When β-InSe (uniaxial strain ε = +2% along [0001]) is calculated with DFT-LDA, the energy relative to the unstrained cell is 1.396 meV/atom and the uniaxial stress, positive in tension is 0.734 GPa.
When cubic Fe₄PtPd (F4̄3m) (uniaxial strain ε = +2% along [001]) is calculated with DFT (PBEsol), the energy relative to the unstrained cell is 3.179 meV/atom and the uniaxial stress, positive in tension is 4.118 GPa.
When TiNi2Pt (P4/mmm) (+1.5% biaxial strain in the (001) plane) is calculated with EAM (force field) (remark: doubtful: it relaxed to a cell whose proportions differ from the given one's by over 8%), the energy relative to the unstrained cell is 1.504 meV/atom and the mean in-plane stress, positive in tension is 1.154 GPa.
We ran CHGNet 0.3.0 (machine-learned potential) on LaBi2O4Cl (P4/mmm) (+0.5% biaxial strain in the (001) plane) and found that its energy relative to the unstrained cell is 0.443 meV/atom and its mean in-plane stress, positive in tension is 0.771 GPa.